Calculated properties

formula	space group	case	method	remark	electron effective mass [m_e]
rhombohedral ZrPbSc2O6	R32, No. 155	-	DFT-PBEsol	-	0.76
hexagonal GaYO3	P6_3/mmc, No. 194	-	DFT-PBEsol	-	0.35
CaIn2Te4	I-4	-	AM05	-	0.28
monoclinic ordered Ga0.8Al0.2N	Cm, No. 8	-	DFT-PBE	-	0.18
ScAlN2	P3m1	at 5 GPa	revPBE	doubtful	0.77
triclinic ordered Hf0.75Zr0.25O2	P1, No. 1	-	DFT-PBE	-	1.41
LaTaO4	P-4m2	-	DFT-PBE	doubtful	0.87
orthorhombic Ge2ZrTiO6	Pmm2, No. 25	-	DFT-PBE	-	0.45
orthorhombic HgMg3STe3	Pmm2, No. 25	-0.5% uniaxial strain along [100]	DFT-PBEsol	-	0.15
tetragonal Sn3La2K2O10	I4/mmm, No. 139	-	DFT-PBE	-	0.32
chromium oxybromide	-	isolated sheet, -1.5% biaxial strain in its plane	optB86b-vdW	-	0.95
rhombohedral NbTaLi2O6	R3, No. 146	-	GLLB-SC	doubtful	1.80
monoclinic Nb2LuLaO8	C2, No. 5	-	DFT (LDA)	-	1.35
monoclinic TaAl2PO8	P2, No. 3	-	DFT-r2SCAN	doubtful	2.17
rhombohedral Hf3Na2Cl8	R3m, No. 160	-	DFT-r2SCAN	doubtful	1.32
tetragonal Sn6CdCaS8	P-42m, No. 111	-	DFT-r2SCAN	-	0.52
rhombohedral ordered In0.5Ga0.5N	R3m, No. 160	-	DFT (LDA)	doubtful: the gap is so narrow that the bands may be inverted	0.05
monoclinic Nb4Li2O11	C2/m, No. 12	at 12 GPa	r2SCAN+D3(BJ)	doubtful	1.11
aluminum nitride	-	+1% uniaxial strain along [0001]	DFT-r2SCAN	-	0.31
monoclinic ZrGe3Si2N8	Pm, No. 6	-	DFT-PBE	-	0.40
trigonal SiSSe	P3m1, No. 156	-	r2SCAN+rVV10	-	0.34
LuGa2AlS6	R3	-	DFT-PBEsol	-	0.22
monoclinic AlTlH4	C2/c, No. 15	-	DFT-r2SCAN	-	0.43
GaAl2PAs2	Cm	-0.75% biaxial strain in the (001) plane	DFT-PBE	-	0.35
rhombohedral AlGa2YN4	R3m, No. 160	-	DFT-PBE	-	0.32
LuCrO3	R-3c	-	DFT-PBE	-	1.09
tetragonal TaSbV2O10	P4, No. 75	+0.8% biaxial strain in the (001) plane	DFT-PBEsol	-	1.18
rutile GeO2	P42/mnm	+1% biaxial strain in the (001) plane	PBE+D3(BJ)-ATM	-	0.22
trigonal Mo3WS7Se	P3m1, No. 156	+1% biaxial strain in the (0001) plane	r2SCAN+rVV10	-	0.61
orthorhombic PbGeSSe	Pmc2_1, No. 26	-1.5% biaxial strain in the (010) plane	DFT (LDA)	-	0.23
monoclinic HfSSe	C2/m, No. 12	+3.6% shear strain between [010] and [100]	optB86b-vdW	doubtful: the gap is so narrow that the bands may be inverted	0.40
tetragonal ordered Zr0.5Ti0.5O2	P-4m2, No. 115	at 5 GPa	TPSS	doubtful	1.04